DFT results

Formula; Symmetry; Functional; Mean nearest-neighbour distance of I [Å]; Mean nearest-neighbour distance of Br [Å]
BaAgI₂Br; C2; r²SCAN; 2.857; 2.706